Calculated properties

At the r²SCAN level, MoLu2O6 (C2/c, monoclinic) (gap: HSE06, wavelength: 589, thickness: 500) shows a calculated Kane energy EP of the lowest direct interband transition of 0.00 eV. According to r²SCAN, orthorhombic Ba2SiO4 (gap: HSE06, wavelength: 589, thickness: 500) has a calculated Kane energy EP of the lowest direct interband transition of 0.33 eV. At the r²SCAN level, GaNdO3 (Pnma, orthorhombic) (gap: HSE06, wavelength: 589, thickness: 500) (remark: 4f levels left out) shows a calculated Kane energy EP of the lowest direct interband transition of 2.80 eV. At the r²SCAN level, Sr3Si2As4 (C2/c, monoclinic) (gap: HSE06, wavelength: 589, thickness: 500) shows a calculated Kane energy EP of the lowest direct interband transition of 0.00 eV. According to r2SCAN+rVV10, wurtzite-stannite ZnCu2GeS4 (Pmn21, orthorhombic) has a calculated Kane energy EP of the lowest direct interband transition of 0.89 eV. At the r2SCAN+U level, VTi2O5 (C2/c, monoclinic) shows a calculated Kane energy EP of the lowest direct interband transition of 0.03 eV, a calculated absorption onset relative to the band gap of 0.10 eV, a birefringence Δn at 589 nm of 0.818 and a RI at 589 nm of 1.77. According to r2SCAN+D4, SbSiTe3 (R-3, rhombohedral) has a calculated Kane energy EP of the lowest direct interband transition of 0.85 eV. According to r²SCAN, GdAgTe2 (P-421m) (gap: HSE06, wavelength: 589, thickness: 500) has a calculated Kane energy EP of the lowest direct interband transition of 0.00 eV. According to r²SCAN, LiCu5I6 (P3m1) has a calculated Kane energy EP of the lowest direct interband transition of 2.17 eV. At the r2SCAN+U level, cubic V2HfO7 (Pa-3, cubic) shows a calculated Kane energy EP of the lowest direct interband transition of 0.00 eV, a calculated absorption onset relative to the band gap of 0.12 eV, a birefringence Δn at 589 nm of 0.000 and a RI at 589 nm of 2.19. At the r²SCAN level, Y2Te3 (Fddd) shows a calculated Kane energy EP of the lowest direct interband transition of 0.00 eV. According to r²SCAN, Ga2Al4O9 (C2/m) has a calculated Kane energy EP of the lowest direct interband transition of 2.22 eV. According to r2SCAN+U, VMnCuO4 (Cmcm, orthorhombic) (gap: HSE06, wavelength: 589, thickness: 500) has a calculated Kane energy EP of the lowest direct interband transition of 0.07 eV. According to r²SCAN, ordered MgTe0.8S0.2 (I-4m2, tetragonal) (gap: G0W0, wavelength: 589, thickness: 500) has a calculated Kane energy EP of the lowest direct interband transition of 3.61 eV. At the r²SCAN level, Pb3(BO3)2 (C2/m) shows a calculated Kane energy EP of the lowest direct interband transition of 1.83 eV. According to r²SCAN, ruarsite (RuAsS) (P21/c, monoclinic) has a calculated Kane energy EP of the lowest direct interband transition of 0.43 eV. At the r2SCAN+U level, Fe11TiO16 (Pnnm) shows a calculated Kane energy EP of the lowest direct interband transition of 0.01 eV, a calculated absorption onset relative to the band gap of 0.35 eV, a birefringence Δn at 589 nm of 0.061 and a RI at 589 nm of 2.60. According to r²SCAN, foordite (Nb2SnO6) (gap: HSE06, wavelength: 589, thickness: 500) has a calculated Kane energy EP of the lowest direct interband transition of 0.29 eV. According to r²SCAN, ordered MgTe0.75Se0.25 (P-4m2, tetragonal) has a calculated Kane energy EP of the lowest direct interband transition of 3.97 eV. As measured, Mo3Gd2O12 (orthorhombic, Pba2) has a refractive index of 1.8915 (single crystal, at 632.8 nm, greatest principal value). At the r2SCAN+U level, monoclinic Mo3Gd2O12 shows a calculated Kane energy EP of the lowest direct interband transition of 0.00 eV, a calculated absorption onset relative to the band gap of 0.16 eV, a birefringence Δn at 589 nm of 0.119 and a RI at 589 nm of 2.32. At the r²SCAN level, Ga3Cu3SiSe8 (P-4, tetragonal) shows a calculated Kane energy EP of the lowest direct interband transition of 6.33 eV. According to r²SCAN, GaZnAgTe3 (Cm, monoclinic) has a calculated Kane energy EP of the lowest direct interband transition of 1.75 eV. At the r2SCAN+rVV10 level, chalcopyrite GaCuTe2 shows a calculated Kane energy EP of the lowest direct interband transition of 3.16 eV. According to r²SCAN, rutile SnO2 (P42/mnm) (gap: G0W0, wavelength: 193, thickness: 500) has a calculated Kane energy EP of the lowest direct interband transition of 0.00 eV. According to r²SCAN, Ba2ZnGe2O7 (P-421m) (gap: HSE06, wavelength: 589, thickness: 500) has a calculated Kane energy EP of the lowest direct interband transition of 2.77 eV. According to r²SCAN, BaSb2O6 (P-31m) (gap: HSE06, wavelength: 589, thickness: 500) has a calculated Kane energy EP of the lowest direct interband transition of 0.01 eV. According to r²SCAN, ReMg3H7 (P63/mmc, hexagonal) has a calculated Kane energy EP of the lowest direct interband transition of 0.00 eV. At the r2SCAN+U level, V10Mg9O24 (P-1, triclinic) shows a calculated Kane energy EP of the lowest direct interband transition of 0.00 eV, a calculated absorption onset relative to the band gap of 0.78 eV, a birefringence Δn at 589 nm of 0.486 and a RI at 589 nm of 1.86. At the r2SCAN+rVV10 level, Ga2Se5 (I4/m, tetragonal) (gap: HSE06, wavelength: 589, thickness: 500) shows a calculated Kane energy EP of the lowest direct interband transition of 2.19 eV. According to r²SCAN, BiLiSi2O6 (C2/c, monoclinic) has a calculated Kane energy EP of the lowest direct interband transition of 1.33 eV. According to r²SCAN, SnCa6O8 (Fm-3m, cubic) has a calculated Kane energy EP of the lowest direct interband transition of 3.88 eV. At the r²SCAN level, Sb2S3 (Pnma, orthorhombic) shows a calculated Kane energy EP of the lowest direct interband transition of 0.00 eV.